Computed values

Calculations on the band of the O-H stretch of weakly hydrogen-bonded OH bonded to Si (the lower in wavenumber of 2 such; one mode per cell) at the reacting site before the step Sn-O-H* + HfCl4 → Sn-O-HfCl3* + HCl (earlier: SnCl4 binds at O-H and loses Cl as HCl, then H2O replaces the grafted group's Cl with OH, releasing HCl (three times)) on α-cristobalite SiO2(101) surface with 4.9 single silanol groups per nm² (1.6 nm² cell) with PBEsol (remark: such values missed their lab check in r2SCAN+rVV10) yield a harmonic wavenumber of 3470 cm-1.